Computed values

NbSi2 (P6222), free-standing 0.22 nm thick (0001) film, 1 atomic layer, in a competing nonmagnetic state by PBEsol on rescaled r2SCAN geometries (remark: not checked against measurements; another spin state competes) -> G_ball/A (300 K, transport along [11-20]) 1.76 ×10¹⁵ S/m², G_ball/A (300 K, transport along [10-10]) 1.83 ×10¹⁵ S/m²